We ran r2SCAN on r2SCAN+rVV10 geometries on intact adsorbed H2 on bare Ru(0001) (coverage 0.99 per nm²) (remark: partly dissociated, with a bond stretched by over 18%; at best metastable, as a reacted form is lower) and found that its work function with the adsorbate is 4.87 eV.

We ran r2SCAN on r2SCAN+rVV10 geometries on intact adsorbed tricarbonyl(2,3-dimethylbutadiene)ruthenium on adsorbate-free Mo (110) facet (areal coverage of 0.89 per square nanometer) (remark: at best metastable, as a reacted form is lower) and found that its work function with the adsorbate is 3.95 eV.